r2SCAN predicts that the B–Sb complex (BSi–SbSi) in zinc-blende SiGe (ordered alloy, q = 0, point group Cs) has a ⟨d(B–Ge)⟩ (defect B, 4 neighbors, 64-site cell, 1 k-point) of 2.144 angstrom and a total magnetic moment (spin contribution) of 0 μ_B. r2SCAN predicts that Y,Gd-codoped t-ZrO2 (P42/nmc) with 3.12% Y and 3.12% Gd on the cation sublattice and 1.56% of O sites vacant for charge compensation (unstressed, disorder represented by a single Zr30YGdO63 quasirandom cell) (remark: not checked against measurements) has a one third of the trace of the optical dielectric tensor of 5.01. PBEsol on HSE06 geometries gives the Zn–vacancy complex (ZnGa–VGa) in wurtzite gallium(III) nitride (charge -1, spin 3/2, about C1 symmetry, nucleus: N with 2 Ga at 1.90 Å and 1 Zn at 1.97 Å, with the most spin) an isotropic ¹⁴N hfcc of 8.76 MHz, an axial part b of the ¹⁴N hyperfine interaction (A∥ = a_iso + 2b) of 10.4 MHz, a ¹⁴N NQCC of 3.18 MHz and an atomic spin population (Voronoi partitioning) of 0.724 electrons. ωB97M-V//r2SCAN+rVV10 gives the reaction La* + 3 Cl* + iPrOH(g) → La vacancy + LaCl2(OiPr)(g) + HCl(g) at a top La atom (originally bonded to 8 Cl) on LaCl3 (10-10) surface (periodic surface cell, 1.96 nm² in area) (remark: r2SCAN+rVV10 missed its lab check on which materials etch) a ΔE_rxn per atom removed (overall reaction) of 5.84 eV. rev-vdW-DF2 gives an ordered monolayer of the thiol C12H23F3S (R-SH → RS* + ½ H2, R = 12,12,12-trifluorododecyl) on clean Al(111) (coverage 3.63 molecules nm⁻², 1 per surface cell) (remark: this kind of calculation missed its lab check; such changes were mostly too negative; a thicker slab binds a little more weakly) a work function shift ΔΦ on coating of 0.21 eV. r2SCAN+rVV10 predicts that single Sr atom on S-deficient freestanding monolayer 1T-ZrS2, one S atom removed from the top surface (adsorption geometry, approach from the underside) has a Bader charge on the Sr atom of 1.57 e, a Hirshfeld spin moment of Sr of 0.03 μ_B, a M_tot of 2 μ_B and a nearest-neighbour Sr–S distance of 2.75 angstrom. HSE06 predicts that the Cl–N complex (ClO–NO) in m-zirconium dioxide (charge +1, spin 1/2, on the O site with 3 Zr at a mean 2.09 Å and the O site with 3 Zr at a mean 2.09 Å, about C1 symmetry, nucleus: Zr with 5 O at 2.05 to 2.19 Å, 1 N at 2.23 Å and 1 Cl at 2.45 Å, 2.23 Å from the atom with the most spin) (remark: this charge is never the stable one; the isotropic part lacks core polarization) has an anisotropic component (A∥ − A_iso)/2 of the ⁹¹Zr hyperfine tensor of 0.53 MHz. ωB97M-V/C-PCM//B3LYP-D4 predicts that the Si–N bond-breaking reaction of Si(NH2)F2-N(SiH3)2 (a cluster representing silicon nitride) with F⁻ and NH4⁺ in water (3 more waters included explicitly, 1 mol dm⁻³ etchant with its components already associated, proceeds associatively) (remark: this method missed its lab check; probably overstates the barrier, as another protonated group would leave first; counts from a minimum that may not be reached; ωB97M-V's Si-N barriers are far below those from measured etch rates) has a largest free energy barrier at 25 °C measured from the reactants or any preceding on- or off-pathway minimum of 46.7 kJ mol⁻¹ and a log10 of the Eyring rate constant per bond (s⁻¹) at 25 °C and 1 M preassociated etchant of 4.6. r2SCAN on PBEsol geometries predicts that randomly placed interstitial O atoms in CoAl in Pm-3m (6.1 per 100 lattice sites, begun with parallel moments) (remark: some moments ended antiparallel, which may not be the lowest order; the interstitials may not be on their most stable site; not fully relaxed; this functional tends to overestimate metals' moments) has a magnetic moment magnitude averaged over atoms of 0.19 μ_B and a max. abs. site magnetic moment of 1.20 μ_B. rev-vdW-DF2//r2SCAN+rVV10 gives the reaction 1/2 H2(g) → H(surface) on H-adsorbed GaAs(110) (θ = 1.5 H/nm², initially adsorbate-free surface) (periodic surface cell, 1.35 nm² in area) (remark: r2SCAN+rVV10 missed its lab check on metals) a mean energy of reaction for building up this coverage from zero of 0.00 eV. ωB97M-V//ωB97X-D3(BJ) gives the gas-phase dissociative electron attachment e⁻ + V(NtBu)F3 → VF3 + NtBu⁻ (remark: not checked against measurements) a 0 K thermochemical limit for the reaction of 3.08 eV. HISS predicts that Ga on Zn's site next to interstitial O in InGaZnO4 in P2/m (with its cations ordered, net spin 0 μB at charge +1 and 1 μB at charge 0, in a metastable form at charge +1) (remark: one charge is never the lowest (negative U); the pair isn't bound at some charges) has a configuration coordinate displacement ΔQ for the +1/0 transition of 6.04 amu^½ Å and a maximum atomic displacement between charge states +1 and 0 of 0.84 angstrom. PBE0-D3(BJ)//ωB97X-D3(BJ) predicts that the gas-phase dissociative ionization e⁻ + MnCp(CO)(NCMe) → MnCp(CO) + MeCN⁺ + 2 e⁻ (NCMe: acetonitrile) (remark: not checked against measurements; a ground state's spin is unsure) has a 0 K thermochemical limit for the reaction of 12.34 eV. rev-vdW-DF2 predicts that an ordered monolayer of the aminosilane C15H35NOSi (O-H* + R-SiMe2(NMe2) → O-SiMe2R* + HNMe2, R = 11-hydroxyundecyl) on β-Si3N4(0001) with 6.0 OH and 6.0 NH per nm² (2 molecules per nm², 1 per cell) (remark: this kind of calculation missed its lab check; such changes were mostly too negative) has a work function change upon coating (vacuum level shift, no band bending) of -1.58 eV. transition-state theory with Eckart tunneling on ωB97M-V//ωB97X-D3(BJ) predicts that the gas-phase oxidative addition CuCp + SiH2Cl2 → Cu(SiH2Cl)CpCl (remark: this method missed its lab check on rates; overstated, as the saddle lies below the reactants; may be far slower at low pressure) has a log10 of the high-pressure-limit rate constant (cm³ molecule⁻¹ s⁻¹) at 100 °C of -11.0, a log10 of the high-pressure-limit rate constant (cm³ molecule⁻¹ s⁻¹) at 200 °C of -11.8, a log10 of the high-pressure-limit rate constant (cm³ molecule⁻¹ s⁻¹) at 300 °C of -12.2 and a log10 of the high-pressure-limit rate constant (cm³ molecule⁻¹ s⁻¹) at 400 °C of -12.6. HSE06 predicts that the Lu–Ta complex (LuHf–TaHf) in monoclinic hafnia (charge +1, spin 1/2, about C1 symmetry, nucleus: Hf with 7 O at 2.06 to 2.18 Å, 2.16 Å from the atom with the most spin) has an atomic spin population (Voronoi partitioning) of -0.013 electrons, a p-orbital spin population in the atom's PAW sphere of -0.001 electrons and a d contribution to the site's PAW-sphere spin magnetisation of -0.013 electrons. r2SCAN predicts that Rh at the Li position (RhLi) in trigonal LN (remark: the spin is unsure) has an unpaired-electron count n_unp at a net charge of +5 of 3, an unpaired-electron count n_unp at a net charge of +4 of 2, an unpaired-electron count n_unp at a net charge of +3 of 1, an unpaired-electron count n_unp at a net charge of +2 of 0.0, an unpaired-electron count n_unp at a net charge of 0 of 2 and an unpaired-electron count n_unp at a net charge of -2 of 0.0. rev-vdW-DF2 predicts that the reaction SiHCl3* → SiHCl2* + Cl* on Si-terminated MnP-type RhSi(011) (axes b < a < c) precovered with 3.8 CH2CHCH2 per nm² (slab area 1.58 × 10⁻¹⁴ cm² per cell) (remark: this method missed its lab check on clean surfaces' barriers; the layer has a lower arrangement that the search missed; the layer rearranges into a higher form than its reference, and a lower one may exist; any barrier to entering the layer is left out; the saddle is mainly another motion than the bond's breaking; further bonds break past the saddle) has an ETS − E(gas-phase reactant) of 0.09 eV. r2SCAN with a full core hole gives an O atom (neighbours Ga at 1.84 Å (which has 4 O), Zn at 2.00 Å (4 O), In at 2.14 Å (6 O), In at 2.36 Å (6 O)) in a-In–Ga–Zn–O with cation ratio In:Ga:Zn = 2:1:3 (pristine, quenched model 5, 1 eV broadening, energies calibrated against the measured ZnO peak) (remark: not checked against measurements; a learned potential made the glass) an O K-edge absorption cross section at the 1st of 3 peaks of 1.13 Mb, an O K-edge XAS peak cross-section (peak 2 of 3) of 0.81 Mb and a σ_peak (O K-edge XAS, peak 3 of 3) of 0.64 Mb. one-shot HSE06 on r2SCAN+rVV10 orbitals and geometries predicts that a freestanding HfO2 membrane with (101) faces and 6 cation layers, derived from the tetragonal P42/nmc polymorph (indexed on a 3.6 × 3.6 × 5.2 Å cell, 2 H2O adsorbed on each face, 2 Y substituting for Hf and 1 O vacancy per 45 Å² cell, dopants in the central layers) (remark: not checked against measurements; the doped film is only metastable; sensitive to the arrangement of H; the k-mesh can miss a band edge) has an IE on the side of the slab with the higher vacuum level before doping of 7.72 eV, an ionisation energy at the face with the lower vacuum level before doping of 6.75 eV, an electron affinity of the surface that had the higher vacuum level before doping of 2.58 eV, an EA at the face with the lower vacuum level prior to doping of 1.61 eV and a calculated bandgap energy (counting any surface states) of 5.14 eV. binary-encounter-Bethe (BEB) theory on G0W0 levels//ωB97X-D3(BJ) gives gaseous MoO2(acac) (name: (acetylacetonato)dioxomolybdenum) (remark: not checked against measurements) a total electron ionization cross section at 8 eV of 0.0164 Å², a total electron ionization cross section at 10 eV of 0.182 Å², a total electron ionization cross section at 12 eV of 0.799 Å², a total electron ionization cross section at 15 eV of 2.68 Å², a total electron ionization cross section at 20 eV of 7.24 Å² and a total electron ionization cross section at 30 eV of 14.3 Å². r2SCAN + T-matrix predicts that P at the Zn position (PZn) in sphalerite zinc(II) selenide (net charge +1 e) (remark: not checked against measurements; the defect's scattering is probably a little low; a charged defect's resonance can depend on the cell's size) has a minimum resonant phonon-scattering frequency, sharp or broad, from the phase shifts δ(ω) of 1.1 THz. HSE06 ΔSCF on r2SCAN+rVV10 geometries gives an I atom (bonded to 3 La of the surface) of reacted SiH2I2 (split into H2ISi (on La and O) and I (on La)) on bare hexagonal La2O3(0001) (coverage 0.83 per nm²) (remark: its lab check passed, but had no case like this; other products may be lower; a little less sure, as it converged slowly) an I 3d5/2 binding energy (referenced to the vacuum level of the adsorbate-free surface, calibrated to one measured line) of 623.49 eV. PBEsol on rescaled r2SCAN geometries predicts that the V_Ti–C complex in pentatitanium trisilicide (Ti5Si3) in P6_3/mcm, no. 193 (the lowest of the inequivalent Ti sites, C next to 5 Ti, including the vacancy's formation, C taken from diamond, removed Ti referred to the pure element) (remark: not checked against measurements; a site further from the vacancy may bind it more) has a solution energy without ZPE correction of 2.52 eV. LC-ωPBE-D3(BJ)/SMD//B3LYP-D4 with no outer waters predicts that the aqueous conversion of [ScCl(H2O)5]²⁺ (octahedral, singlet) to [ScCl(H2O)6]²⁺ (pentagonal bipyramidal, singlet) (equation balanced using liquid H2O) (remark: not checked against measurements) has a ΔG°(25 °C) of 18.3 kJ mol⁻¹. r2SCAN+rVV10//rev-vdW-DF2 predicts that the reaction RuF5* → RuF4* + F* on Ru/Si-terminated CsCl-type RuSi(110) precovered with 6.2 Cl per nm² (slab area 0.97 × 10⁻¹⁴ cm² per cell) (remark: the same calculation in rev-vdW-DF2 missed its lab check on clean surfaces' barriers; the saddle has no imaginary mode on a rigid slab; the surface itself rearranges; the search may have missed a lower arrangement of the layer) has an ETS − E(gas-phase reactant) of -3.10 eV and a ΔEa,app (covered − clean), with gas-phase reference states of 0.66 eV. HSE06//r2SCAN+rVV10 gives the reaction HF(g) → HF(surface, split or whole) on restructured amorphous SiO2 surface bearing OH groups following uptake of 4.1 HF per nm² (periodic surface cell, 1.45 nm² in area) (remark: not checked against measurements; a rebuilt layer, which a real surface needn't reach; one patch of a glass that a learned potential made) a mean reaction energy between 2.8 nm⁻² and this coverage of -0.69 eV. r2SCAN predicts that an O atom (bonded to 1 In and 3 Zn; 2.97 Å from the defect) at an O vacancy holding one H (charge -1; as H on metal; the missing O was bonded to 2 In, 1 Ga and 1 Zn; nearest metals Ga at 1.8 Å, In at 2.1 Å, In at 2.2 Å, Zn at 2.2 Å and In at 3.5 Å) in a-In–Ga–Zn–O with cation ratio In:Ga:Zn = 5:1:3 (remark: not checked against measurements; a learned potential made the glass; it may ionize in a larger cell; metals trap two of the electrons, and in HSE06 such forms are almost never as stable as charge +1; without the cell's charged background, about 0.2 eV higher per unit of positive charge; with the core hole its sign may differ) has a ΔEB(O 1s, initial state) with respect to the pristine-film O average of -0.06 eV and an O 1s BE shift (initial state only, same atom, defective minus pristine) of -0.17 eV. HSE06 gives the B–Zr complex (BAl–ZrAl) in wurtzite aluminum nitride (charge -1, spin 1, about Cs symmetry, nucleus: Al with 4 N at 1.90 to 1.91 Å, 2.97 Å from the atom with the most spin, mean of 2 alike) (remark: sensitive to the k-mesh; the isotropic part lacks core polarization) an isotropic ²⁷Al HFCC of 9.78 MHz and a ²⁷Al dipolar hyperfine coupling b (A∥ = a_iso + 2b) of 3.66 MHz. HSE06 predicts that the Mg–Si complex (MgAl–SiAl) in theta-aluminum oxide in C2/m, no. 12 (S = 1/2 center of charge +1 and roughly C1 symmetry, on one Al site coordinated by 4 O at 1.77 Å on average and another by 6 O at 1.93 Å on average) (remark: HSE06, which gave the structure, may spread the hole too far) has a sum of Al atomic spin populations of -0.01 electrons, a sum of Mg atomic spin populations of 0.00 electrons, a sum of O atomic spin populations of 1.02 electrons and a sum of Si atomic spin populations of 0.00 electrons. binary-encounter-Bethe (BEB) theory on G0W0 levels//ωB97X-D3(BJ) gives gaseous Cu(acac)(SMe2) (name: (acetylacetonato)(dimethyl sulfide)copper) (remark: not checked against measurements) a Maxwellian electron-impact ionization rate coefficient at Te = 2 eV of 1.1e-15 m³/s, a Maxwellian electron-impact ionization rate coefficient at Te = 3 eV of 7.2e-15 m³/s, a Maxwellian electron-impact ionization rate coefficient at Te = 5 eV of 4.1e-14 m³/s and a Maxwellian electron-impact ionization rate coefficient at Te = 10 eV of 2e-13 m³/s. r2SCAN gives an O atom (bonded to 2 In and 1 Ga; to 3 In and 1 Ga without the defect; 3.24 Å from the defect) at an O vacancy (charge 0; the missing O was bonded to 3 In; nearest metals In at 2.1 Å, In at 2.2 Å, In at 2.8 Å, In at 3.6 Å and In at 3.6 Å) in a-In–Ga–Zn–O with cation ratio In:Ga:Zn = 10:1:1 (remark: not checked against measurements; a learned potential made the glass; it may ionize in a larger cell; includes a lasting rearrangement of the glass; with the core hole its sign may differ) a ΔEB(O 1s, initial state) with respect to the pristine-film O average of -0.19 eV and an O 1s BE shift (initial state only, same atom, defective minus pristine) of -0.01 eV.